S at the Σ3 symmetric tilt boundary with (112) boundary plane and [1-10] tilt axis in fcc Ir, substituted for the most compressed Ir atom, one solute atom per 0.72 nm² of grain boundary
functional: r²SCAN
remark: this method missed its lab check
segregation energy ΔE<sub>seg</sub> from a bulk Ir substitutional site (negative if bound): -0.34 eV

W at the coincidence interface of Ir(111) with O-terminated α-quartz SiO2(0001), one solute atom per 0.83 nm², matched at 13:4 surface cells, rotated by 13.9°, SiO2 strained by -0.4% and -0.4%
functional: GGA-PBEsol
remark: not checked against measurements; an idealized interface, with no sites tried inside the SiO2; the partner has distorted
solute binding energy at the most stable site relative to a substitutional site in bulk Ir, negative if bound: -1.26 eV